crystal & system & functional & result \\
\hline
gaseous InC4H12Sb, the monomer of In3(C2H6Sb)3(Me)6 (C2H6Sb has SMILES [CH3][Sb-][CH3]) & from the crystal with space group P21/c, 4 formula units per primitive cell & rev-vdW-DF2 & net dipole moment 0.61 D \\
single gas-phase pair of neutral Ge and Rb atoms & positive sign corresponds to δ+ on Rb, lowest electronic state obtained & scalar-relativistic r²SCAN & dipole moment with the atoms 0.7 Å apart 3.01 D; dipole moment with the atoms 0.8 Å apart 4.14 D; dipole moment with the atoms 0.9 Å apart 4.54 D; dipole moment with the atoms 1 Å apart 4.88 D; dipole moment with the atoms 1.1 Å apart 5.18 D; dipole moment with the atoms 1.2 Å apart 5.45 D \\
single gas-phase pair of neutral Ca and Lu atoms & positive sign corresponds to δ+ on Lu, lowest electronic state obtained & scalar-relativistic r²SCAN & dipole moment with the atoms 0.7 Å apart -0.57 D; dipole moment with the atoms 0.8 Å apart -0.26 D; dipole moment with the atoms 0.9 Å apart -1.15 D; dipole moment with the atoms 1 Å apart -0.51 D; dipole moment with the atoms 1.1 Å apart 0.04 D; dipole moment with the atoms 1.2 Å apart -0.26 D \\
gaseous BeBr & name: beryllium monobromide & ωB97M-V without VV10//ωB97X-D3(BJ) & magnitude of the dipole moment 1.02 D \\
gaseous [BMe2(OMe)]2 & - & PBE0-D3(BJ) & magnitude of the dipole moment 0.00 D; HOMO level -7.14 eV; calculated HOMO-LUMO separation 6.89 eV; ZPE 642.7 kJ/mol; S°(298 K) 465 J/(mol K); strongest IR band position (harmonic) 1035 cm^-1 \\
gaseous Si(GeH3)(NMe2)3 & - & PBE0-D3(BJ) & magnitude of the dipole moment 1.97 D; HOMO level -5.91 eV; calculated HOMO-LUMO separation 5.60 eV; ZPE 714.0 kJ/mol; S°(298 K) 562 J/(mol K); strongest IR band position (harmonic) 2978 cm^-1 \\
gaseous CoCp(CO)(PF3) & - & PBE0-D3(BJ) & magnitude of the dipole moment 2.77 D; HOMO level -6.20 eV; calculated HOMO-LUMO separation 5.08 eV; ZPE 275.6 kJ/mol; S°(298 K) 449 J/(mol K); strongest IR band position (harmonic) 2107 cm^-1 \\
gaseous SiH2ISiH2I & - & ωB97X-D3(BJ) & permanent electric dipole moment (μ) 0.00 D \\
gaseous Si(allyl)Me3 & name: (allyl)trimethylsilane & ωB97M-V without VV10//ωB97X-D3(BJ) & magnitude of the dipole moment 0.63 D \\
gaseous Mo(PF3)3 & name: tris(trifluorophosphine)molybdenum & ωB97M-V without VV10//ωB97X-D3(BJ) & magnitude of the dipole moment 5.77 D \\
gaseous Ir(C2H4)(acac) & acac: acetylacetonate & ωB97X-D3(BJ) & permanent electric dipole moment (μ) 2.60 D \\
gaseous In(thd) & thd: 2,2,6,6-tetramethyl-3,5-heptanedionato & PBE0-D3(BJ) & magnitude of the dipole moment 1.51 D; HOMO level -6.53 eV; calculated HOMO-LUMO separation 5.38 eV; ZPE 739.1 kJ/mol; S°(298 K) 540 J/(mol K); strongest IR band position (harmonic) 1633 cm^-1 \\